formula & symmetry & functional & currents spin polarisation towards the majority [%] \\
\hline
Mn$_{3}$Co$_{4}$Al & I4/mmm & PBEsol & 100 \\
half-Heusler MnIrSb & F$\bar{4}$3m & PBEsol & 94 \\